First-principles data

Q: What does HSE06 with spin-orbit coupling give for the silver bismuth oxide AgBiO2 [P21/m, monoclinic]?
A: The E_inv (HSE06, negative for inverted bands) is 2.90 eV, the HSE06+SOC band gap is 2.11 eV and the topologically nontrivial band gap calculated with HSE06 is 0.00 eV.

Q: What does HSE06 with spin-orbit coupling give for the zirconium aluminum carbide ZrAl4C4 [P-3m1, trigonal]?
A: The E_inv (HSE06, negative for inverted bands) is 0.48 eV, the HSE06+SOC band gap is 0.00 eV and the topologically nontrivial band gap calculated with HSE06 is 0.00 eV.

Q: What does HSE06 with spin-orbit coupling give for GeSbTe [C2/m, monoclinic]?
A: The E_inv (HSE06, negative for inverted bands) is 0.04 eV, the HSE06+SOC band gap is 0.00 eV and the topologically nontrivial band gap calculated with HSE06 is 0.00 eV.

Task: estimate the HSE06 with spin-orbit coupling result for the hafnium gallium carbide HfGa4C4 [P-3m1, trigonal].
Answer: E_inv (HSE06, negative for inverted bands) 1.21 eV, HSE06+SOC band gap 0.00 eV and topologically nontrivial band gap calculated with HSE06 0.00 eV

Q: What does HSE06 with spin-orbit coupling give for the lead gold oxide PbAuO2 [P-1, triclinic]?
A: The E_inv (HSE06, negative for inverted bands) is 1.97 eV, the HSE06+SOC band gap is 1.19 eV and the topologically nontrivial band gap calculated with HSE06 is 0.00 eV.

Task: estimate the HSE06 with spin-orbit coupling result for Ag2HgSiS4 [I-42m, tetragonal].
Answer: E_inv (HSE06, negative for inverted bands) 1.66 eV, HSE06+SOC band gap 1.51 eV and topologically nontrivial band gap calculated with HSE06 0.00 eV

Task: estimate the HSE06 with spin-orbit coupling result for the silver platinum oxide AgPtO2 [P2/m, monoclinic].
Answer: E_inv (HSE06, negative for inverted bands) 1.88 eV and HSE06+SOC band gap 1.65 eV

Q: What does HSE06 with spin-orbit coupling give for the hafnium aluminum carbide HfAl4C4 [P-3m1, trigonal]?
A: The E_inv (HSE06, negative for inverted bands) is 0.56 eV, the HSE06+SOC band gap is 0.00 eV and the topologically nontrivial band gap calculated with HSE06 is 0.00 eV.